## monoclinic hafnium oxide in P2_1/c, monoclinic, interstitial Ni, charge +1, spin 1/2, about Ci symmetry, nucleus: Hf with 7 O at 2.05 to 2.22 Å, 2.93 Å from the atom with the most spin, mean of 2 alike
r2SCAN on HSE06 geometries results
remark: hardly checked against measurements for such a metal; the isotropic part lacks core polarization
isotropic hyperfine coupling constant of ¹⁷⁷Hf: -2.03 MHz
axial part (A∥ − A_iso)/2 of the ¹⁷⁷Hf hyperfine tensor: -0.06 MHz